Calculated properties

When Li10Zn4O9 (space group P4_2/nmc, No. 137) ((001) in-plane biaxial strain of +1.5%, no out-of-plane cell relaxation) is calculated with PBEsol, the theoretical electronic band gap is 2.31 eV.

When GaAl2N2As (space group P3m1, No. 156) is calculated with HSE06, the theoretical electronic band gap is 0.00 eV.

We ran PBEsol on Ba2SrTi3O9 (space group Cm, No. 8) and found that its theoretical electronic band gap is 2.08 eV.

When Na2AgTlF6 (space group R3, No. 146) is calculated with B3LYP, the theoretical electronic band gap is 3.15 eV.

When YGaO3 (space group P4mm, No. 99) is calculated with DD-RSH-CAM, the theoretical electronic band gap is 5.90 eV.

We ran evGW0@r²SCAN on Na3Ba3As2Bi (space group P-62m, No. 189) (under 4.5 GPa) and found that its theoretical electronic band gap is 1.43 eV.

We ran HSE12s on Li3AuS2 (space group R32, No. 155) and found that its theoretical electronic band gap is 3.91 eV.

We ran PBEsol on Zn4HgSeTe4 (space group P1, No. 1) ((001)-plane biaxial strain: +0.8%) and found that its theoretical electronic band gap is 0.62 eV.

We ran M06-SX on SiSe2 (space group P-3m1, No. 164) and found that its theoretical electronic band gap is 1.29 eV. Measurements on SiSe2 (phase not stated) find a band gap of 2.4 eV.

When scheelite SrWO4 ((110)-plane biaxial strain: -2.4%) is calculated with WC, the theoretical electronic band gap is 4.33 eV.

When Mn3Ge (space group P63/mmc) (+2.4% uniaxial strain along [1-100], other dimensions held) is calculated with EV93, the theoretical electronic band gap is 0.00 eV. In the lab, unstrained Mn3Ge (phase not stated) shows a band gap of 0 eV (a metal, no gap).

We ran r²SCAN on NbPt3 (space group Pmmn, No. 59) ((100)-plane biaxial strain: +0.5%) and found that its theoretical electronic band gap is 0.00 eV.